Simulation summary

monoclinic O₂Zr in P2₁/c, Ga_Zr–Ge_Zr complex, charge -1, atom: O with 1 Ge at 1.88 Å and 2 Zr at 2.20 to 2.22 Å, 1.9 Å from the defect by HSE06 ΔSCF on r2SCAN geometries (remark: such values missed their lab check) → ΔE_B(O 1s) relative to the same site in the perfect lattice -0.31 eV, O 1s core-level shift with respect to the site-averaged pristine bulk value -0.06 eV
non-crystalline Ga-Zn oxide of metal composition Ga:Zn = 1:1, O atom (neighbours Ga at 1.83 Å (which has 4 O), Ga at 1.87 Å (4 O), Ga at 2.18 Å (6 O); 2.01 Å from the defect) at an O vacancy (charge +2; the missing O was bonded to 2 Ga and 1 Zn; nearest metals Zn at 1.6 Å, Ga at 2.2 Å, Ga at 2.6 Å, Zn at 3.2 Å and Ga at 3.3 Å) by r2SCAN with a full core hole (remark: such values missed their lab check; a learned potential made the glass; includes a lasting rearrangement of the glass) → oxygen K-edge absorption threshold shift ΔE relative to the same atom in the absence of the defect 0.54 eV, centre-of-gravity shift of the O K-edge absorption spectrum with respect to the same atom in the defect-free cell -0.42 eV
the fourth intermediate in the aqueous cleavage of the Si-N bond of Si(NHSiH3)(NH2)2-NHSiH3 (a cluster model of silicon nitride) by HF2⁻ with NH4⁺, 3 further explicit waters, etchant at 1 mol/L, its parts already together, associative path; at this point: adduct by ωB97M-V/SMD//B3LYP-D4 → Si–N(leaving group) Wiberg bond index 0.49, IAO net charge q(Si) of the central atom 1.80 e, IAO charge on the leaving N -0.98 e
F_i in a-Ga-Zn-O (Ga:Zn = 1:2) by DD-PBE0 (remark: a learned potential made the glass; not checked against measurements; a lower hop is often missed; one hop doesn't show how mobile it is) → σ(E_a) over sites, lowest single hop of F, q = -1 0.39 eV
the reaction RuH2(PF3)4* → RuH2(PF3)3* + PF3* on Ru(0001) precovered with 7.5 O per nm², 1.59 nm² cell by harmonic transition-state theory on optB88-vdW//rev-vdW-DF2 (remark: the same calculation in rev-vdW-DF2 missed its lab check on clean surfaces' barriers; an earlier saddle may be higher; may be too fast, as any rise to the separated fragments isn't counted; further bonds break past the saddle) → log10 of the probability of reaction per impinging gas molecule at 300 °C, provided the layer does not block it -0.1
the aqueous cleavage of the Si-O bond of Si(OH)3-OSi(OH)2F (a cluster model of SiO2) by F⁻, 3 further explicit waters, etchant at 1 mol/L, associative path by ωB97M-V/C-PCM//B3LYP-D4 (remark: this method missed its lab check; the change with temperature is unreliable) → lg(k/s⁻¹) per bond from Eyring theory at 80 °C and c(etchant) = 1 mol/L 6.0
Si-H bond breaking by aqueous OH⁻ etchant on silicon (SiH(SiH₃)₂-H cluster model), 2 further explicit waters, etchant at 1 mol/L, associative path by LC-ωPBE-D3(BJ)/SMD//B3LYP-D4 (remark: this method missed its lab check; the change with temperature is unreliable; rough, as its top isn't a saddle) → lg(k/s⁻¹) per bond from Eyring theory at 80 °C and c(etchant) = 1 mol/L 2.9
4H-SiC in P63mc, As on Si's site next to Mg on Si's site, 4H polytype, charge +1, spin 1, on the hexagonal site of Si and the quasi-cubic site of Si, about Cs symmetry, nucleus: As with 4 C at 1.87 to 1.94 Å, part of the defect, 5.0 Å from the atom with the most spin by PBEsol on HSE06 geometries (remark: the isotropic part lacks core polarization; in a test radical the isotropic part was over 25% off the all-electron value) → ⁷⁵As isotropic hyperfine coupling constant a_iso 0.28 MHz, axial component T of the As-75 hyperfine tensor (A∥ = a_iso + 2T) 0.61 MHz
MoO₂Cl₂/a-HfO₂, clean amorphous surface, coverage 0.84 per nm², intact by r2SCAN+rVV10 (remark: not checked against measurements; one small patch, and a learned potential made the glass) → E_ads (negative for stable adsorption) -3.08 eV
2H-WSe₂ (P63/mmc) substitutionally doped with technetium to 6.7×10²⁰ cm⁻³ (4.17% of the tungsten sites), bulk layered crystal, periodic array of neutral dopants, at the undoped r2SCAN+rVV10 lattice, site symmetry mm2, no spin-orbit coupling by r2SCAN on r2SCAN+rVV10 geometries (remark: not checked against measurements; another form is close in energy, and other methods may prefer it) → doping-induced conduction band edge shift ΔE_c for the lowest split level (majority spin) -0.589 eV, share of spectral weight held by the lowest level resulting from the splitting of the majority-spin CBM 10 %, ΔE on doping (2nd-lowest sublevel of the split CB edge, majority spin) -0.051 eV, spectral weight of the second-lowest CBM-derived level (majority spin) 11 %, energy shift with doping of the third-lowest level split from the conduction band edge (majority spin) -0.006 eV, majority-spin weight of the third-lowest level split from the CBM 36 %
the reaction SiH3CH3* → SiH2CH3* + H* on Co/Si-terminated CoSi(100) precovered with 8.5 Cl per nm², 1.17 nm² cell by RPBE//rev-vdW-DF2 (remark: not checked against measurements; the surface itself rearranges; the layer rearranges into a higher form than its reference, and a lower one may exist) → ΔE of reaction with adsorbates at infinite separation 1.25 eV
diamond-cubic Ge in Fd3̄m, S_Ge–Va_Ge complex, at the measured lattice, charge -1, spin 1/2, about Cs symmetry, nucleus: Ge with 4 Ge at 2.45 to 2.49 Å, 4.33 Å from the atom with the most spin, mean of 2 alike by r2SCAN on HSE06 geometries (remark: probably depends on the cell's size; sensitive to the k-mesh) → ∫(ρ↑ − ρ↓) dV over the atom's Voronoi cell 0.036 electrons
thermal ALD of TiN on N/Ti-terminated TiN(100) from TiCpCl3, then NH3, then H2, doses: 10 Pa for 2 s then 100 Pa for 10 s then 100 Pa for 10 s, with 5 s purges by a mean-field microkinetic model on optB88-vdW//rev-vdW-DF2 (worse than guessing on published processes) (remark: this model missed its lab check; the model lacks some of a nitride's states, so a lack of growth may be false; the model has no sink for the precursor's carbon, so any that stays limits growth; no growth of TiN; that may be false, as this functional puts deposition too far uphill) → net growth per cycle (GPC) of N at 100 °C 0.00 atoms/nm², net growth per cycle (GPC) of Ti at 100 °C 0.00 atoms/nm², net growth per cycle (GPC) of N at 200 °C 0.00 atoms/nm², net growth per cycle (GPC) of Ti at 200 °C 0.00 atoms/nm²
Rh in Fm3̄m, vacancy-mediated migration of Be, on Rh's site, paired with a vacancy of Rh by r2SCAN (remark: this method missed its lab check on differences between solutes) → activation energy for diffusion including vacancy formation, thermal equilibrium vacancies 3.03 eV, Q at fixed vacancy concentration 1.18 eV
hydroxylated alpha-Al₂O₃ (0001) carrying 15.3 × 10¹⁴ bridging OH/cm², band of the O-H stretch of hydrogen-bonded OH bonded to two Al (one mode per cell) at the reacting site after the step O-H* + RuCp2 → O-Ru(C5H5)* + CpH, 1.4 nm² cell by r2SCAN+rVV10 (remark: such values missed their lab check in r2SCAN+rVV10; the product may have lower forms; rough for a hydrogen-bonded group) → fundamental frequency in the Morse oscillator model 3544 cm⁻¹
Ga-Lu co-doped h-BN-like AlN (16.7% Ga, 16.7% Lu of cation sites), constrained to be planar, stress-free, one quasi-random Al32Ga8Lu8N48 cell by r2SCAN (remark: not checked against measurements) → cell length a 3.397 angstrom, unit-cell dimension along the c axis 4.379 angstrom
NiSi in Pnma, randomly distributed substitutional Ag on Ni sites, 6.2 per 100 lattice sites, or 12% of the Ni sites by PBEsol → density of states at the Fermi level 0.31 states/(eV atom)
TiSi in Pnma, Be migration by the vacancy mechanism, on Si's site, paired with a vacancy of Si, axes b < c < a, rich limits set by the pure elements or spontaneous vacancies, ignoring other compounds by r2SCAN (remark: this method missed its lab check; diffusion in real samples may be far faster) → diffusion activation energy at the equilibrium vacancy concentration under Ti-rich conditions 4.11 eV, diffusion activation energy at the equilibrium vacancy concentration under Si-rich conditions 5.72 eV
the aqueous cleavage of the Si-O bond of Si(NH2)3-OSiH3 (a cluster model of silicon oxynitride) by HO2⁻ (keeping its O-O bond), 3 further explicit waters, etchant at 1 mol/L, associative path by ωB97M-V/C-PCM//B3LYP-D4 (remark: this method missed its lab check) → Gibbs energy of the third reaction intermediate (adduct) minus the summed Gibbs energies of the individual reactants at 25 °C 23.7 kJ/mol, free energy of the Si–O bond-breaking transition state TS4 relative to the isolated reactants at 25 °C 63.7 kJ/mol, free energy of the product complex with respect to the isolated reactants at 25 °C 18.0 kJ/mol
polar orthorhombic HfO₂(111) thin film (space group Pca2_1) with chromium (111) top and bottom electrodes shorted together, 6 cation planes thick, bcc Cr strained to fit the film, abrupt single-domain model, polarization counted from cubic fluorite, at the interface that the polarization points toward by r2SCAN+rVV10 (remark: not checked against measurements; the electrode is strained by up to 5.6%) → interlayer spacing between the last cation layer of the film and the first electrode layer 2.40 angstrom, out-of-plane buckling of the electrode's atomic layer adjacent to the film 0.09 angstrom, Bader charge per unit area of the electrode half nearer the interface 0.30 e/nm², mean Bader charge q_Bader of the film's outermost O -1.33 e, maximum height of the film's O atoms above its outermost cation plane 1.03 angstrom
perovskite BaZrO₃ with 2 substitutional N_O and 1 V_O in 8 formula units, lowest arrangement found, stress-free, space group Pm by r2SCAN+rVV10 (remark: not checked against measurements) → VBM N fraction 0.49, VBM O fraction 0.39, VBM Zr fraction 0.08, Zr weight at the conduction band minimum (CBM) 0.44, O weight at the conduction band minimum (CBM) 0.27, Ba weight at the conduction band minimum (CBM) 0.18
CH₃OH(ads) → CH₃O(ads) + H(ads) on MeCp-covered Ir(111) (1.9 MeCp/nm²), 1.61 nm² cell by harmonic transition-state theory on rev-vdW-DF2 (remark: this method missed its lab check on clean surfaces' barriers; any barrier to entering the layer is left out) → log10 of the probability of reaction per impinging gas molecule at 300 °C, provided the layer does not block it -3.5
amorphous In-Ga oxide (In:Ga = 1:5), 12 In atoms, defect-free, quenched sample 7 by HSE06 on r2SCAN geometries (remark: such values missed their lab check, which had only other elements; a learned potential made the glass) → overall mean magnitude of the ¹¹⁵In NMR quadrupolar coupling C_Q 220 MHz, mean indium-115 quadrupolar coupling magnitude C_Q for the 4 atoms with 5 oxygen nearest neighbours 209 MHz, mean indium-115 quadrupolar coupling magnitude C_Q for the 6 atoms with 6 oxygen nearest neighbours 189 MHz
reaction AlI* → Al* + I* on Al/Rh-terminated RhAl(110) precovered with 8.9 O per nm², 1.01 nm² cell by harmonic transition-state theory on r2SCAN+rVV10//rev-vdW-DF2 (remark: the same calculation in rev-vdW-DF2 missed its lab check on clean surfaces' barriers; the surface itself rearranges; may include a further rebuilding of the surface; any barrier to entering the layer is left out) → log10 of the probability of reaction per impinging gas molecule at 300 °C, provided the layer does not block it 0.0